Calculated properties

Calculations on the etch step (*O)3SiF + HF(g) → (*O)2SiF2 + *OH (HF breaking the Si-O back bond; biaxially strained by +2%) on (101) surface of α-cristobalite SiO₂ with a single-silanol density of 4.9 nm⁻² (1.70 nm² cell) with HSE06-D3(BJ)//r2SCAN+rVV10 with a CCSD(T) cluster correction (remark: r2SCAN+rVV10 missed its lab check on barriers; a higher saddle may lie on the way) yield an E_act (adsorbed reactants → TS) of 1.77 eV, a transition-state energy relative to the separated reactants of 1.06 eV and an energy barrier for the reverse reaction of 1.09 eV.